First-principles data

formula  space group  system  functional  remark  result  measured
SiS  Cmc21  -  r2SCAN+D3(BJ)  -  a 3.311 Å; b-axis length 13.58 Å; c-axis length 3.929 Å; D_calc 2.262 g/cm³; mean nearest-neighbour (NN) spacing 2.151 Å; mean separation ⟨d⟩ between silicon and its 4 closest neighbors 2.257 Å  SiS (phase not stated): density = 1.853 g/cm³ (288 K)
Ti5MnIr6  Immm  -  r²SCAN  -  a 4.170 Å; b-axis length 6.882 Å; c-axis length 12.35 Å  -
Al6SbPAs4  #8  -  PBEsol+D3  -  m_h* (harmonic average over directions) 0.244 m0  -
Ga2La5  #15  -  HSE  -  average DOS within approximately ±0.4 eV of the Fermi level 0.906 states/eV per atom  -
cristobalite silica  #92  neutral Si(i) defect, 24 atoms per supercell  HSE  -  computed widest band gap in the vicinity of the Fermi level 3.043 eV; computed E_gap (HOMO-LUMO) 2.434 eV  undoped SiO2 (amorphous, fused silica): band gap = 8.9 eV
Ni2CoMo  #139  neutral H(i) defect, 36 atoms per supercell  r²SCAN  -  average DOS within approximately ±0.4 eV of the Fermi level 0.981 states/eV per atom  -
CsH (cesium hydride)  #187  Ba(Cs) defect, 1 in every 18 substituted  DSH  doubtful: the k-mesh, or the interpolation on it, may be too coarse  computed widest band gap in the vicinity of the Fermi level 3.889 eV; total spin magnetic moment of the cell 1 μ_B; largest atomic spin magnetic moment 0.018 μ_B  CsH (Fm-3m): band gap = 4.4 eV (at zero pressure)
ordered In0.2Ga0.6Al0.2P  #8  -  PET-OMat-S (machine-learned potential)  -  compression modulus 73 GPa  -
Cr3Si-type RhNb3  -  Cu(Rh) defect, 1 in every 8 substituted  GGA-PBEsol  -  substitution energy 1.39 eV  -
In4AlP2As3  Cm  (010) surface, 8.4 Å film  HISS  -  VBM depth below vacuum 5.84 eV  -
palmierite-type strontium orthovanadate  -  Rh(Sr) defect (10-fold site), 1 in every 6 substituted  r2SCAN+D3(BJ)  -  substitution energy 8.84 eV  -
CuTiGeSi(100) surface  #129  10.8 Å thick film  r2SCAN+SOC  doubtful: it includes the strain energy of another functional's geometry  surface energy 1.96 J m-2  -
ZrTi6N7  I4/mmm  -  DFT-LDA  -  average DOS within approximately ±0.4 eV of the Fermi level 0.426 states/eV per atom  -
ordered In0.2Ga0.6Al0.2P0.6As0.4  #21  -  GGA-PBEsol  doubtful: it relaxed to a cell whose proportions differ from the given one's by over 8%  m_h* (harmonic average over directions) 0.195 m0; mixing enthalpy with respect to I-4m2 In4AlP3As2 and I-4m2 Ga4AlP3As2 9.721 meV per atom  -
CuLaCaTe3  #63  neutral Cu(Te) defect (6-fold site), 36 atoms per supercell  HSE  -  computed widest band gap in the vicinity of the Fermi level 1.036 eV; computed E_gap (HOMO-LUMO) 0.000 eV  -
CrTa3  -  (110)-cut slab, ~9 Å thick, outermost Cr replaced by W  HSE  -  computed band gap E_g 0.00 eV  -
Rh3LiNa2S6  #148  -  GGA-PBEsol  -  volume 16.9 Å³ per atom  -
InAlS3  Cmc21  -  r2SCAN+rVV10  -  enthalpy of formation -1.09 eV atom⁻¹  -
AlPSe3  R3  -  r2SCAN+D3(BJ)  -  a 6.412 Å; c-axis length 19.07 Å; D_calc 4.327 g/cm³; mean nearest-neighbour (NN) spacing 2.364 Å; average interlayer spacing 6.356 Å  -
IrCs2Cl4IBr  #107  -  MACE-MPA-0 (machine-learned potential)  -  Hill shear modulus 4.96 GPa; polycrystalline Young's modulus (Hill) 12.60 GPa; Γ-point frequency of the computational cell's topmost phonon branch 287.8 cm^-1; mixing enthalpy with respect to I4/mmm Cs2IrCl4Br2 and I4/mmm Cs2IrCl4I2 1.879 meV per atom; polycrystalline Poisson's ratio ν (Hill average) 0.271; isotropic aggregate V_P 1.959 km/s  -
ordered Ga0.2Al0.8P0.4As0.6(100) surface  #44  5.9 Å thick film  PET-OMat-S (machine-learned potential)  -  surface energy 0.78 J m-2  -
Fe8MoHf3  #8  neutral Va(Fe) defect (site 2 of 4), 36 atoms per supercell  r²SCAN  -  average DOS within approximately ±0.4 eV of the Fermi level 0.682 states/eV per atom; spin polarisation near the Fermi level 12.33 %; total spin magnetic moment of the cell 48.12 μ_B; largest atomic spin magnetic moment 2.628 μ_B  -
InLaSr2Te4  #10  neutral Va(Te) defect (next to 1 In, 2 La and 3 Sr), 32 atoms per supercell  TM  doubtful: the moment doesn't fit the electron count, so bands are partly filled on this k-mesh  total spin magnetic moment of the cell 0.667 μ_B; largest atomic spin magnetic moment 0.072 μ_B  -
Mo4W2Ta3  #164  Hf(Ta) defect (14-fold site), 1 in every 12 substituted  r2SCAN+SOC  -  average DOS within approximately ±0.4 eV of the Fermi level 0.510 states/eV per atom  -
Ti4N3  R-3m  (11-20) surface, 5.9 Å film  GGA-PBEsol  -  average DOS within approximately ±0.2 eV of the Fermi level 0.694 states/eV per atom  -
Co3Fe13  #123  neutral Va(Fe) defect (site 4 of 4), 32 atoms per supercell  GGA-PBEsol  -  average DOS within approximately ±0.4 eV of the Fermi level 0.889 states/eV per atom; spin polarisation near the Fermi level 7.52 %; total spin magnetic moment of the cell 69.43 μ_B; largest atomic spin magnetic moment 2.534 μ_B  -
AlCs6Sb3(010) surface  #11  12.9 Å thick film  GGA-PBEsol  -  electron affinity χ 1.85 eV  -
CdAg2SiSSe3  #8  Sb(Cd) defect, 1 in every 4 substituted  HSE  doubtful: a missing or small moment may come from starting with too little spin, or none  computed widest band gap in the vicinity of the Fermi level 0.940 eV; total spin magnetic moment of the cell 0.000 μ_B; largest atomic spin magnetic moment 0.000 μ_B  -
Mo5V4  #139  -  HSE  -  average DOS within approximately ±0.2 eV of the Fermi level 0.556 states/eV per atom  -
ordered Cd0.8Zn0.2Te  #82  neutral Zn(i) defect, 30 atoms per supercell, pure elements as reference  r²SCAN  -  E_form 1.86 eV  -
gamma′-GaSe  R-3m  sheet, 1 layer  r2SCAN+D3(BJ)  -  VBM depth below vacuum 6.02 eV  GaSe (phase not stated): ionisation energy = 5.4 eV
LaMn3Ge2  P63/mmc  (10-10) surface, 3.5 Å film  r²SCAN  -  average DOS within approximately ±0.2 eV of the Fermi level 0.698 states/eV per atom; spin polarisation near the Fermi level 0.25 %; largest atomic spin magnetic moment 4.291 μ_B  -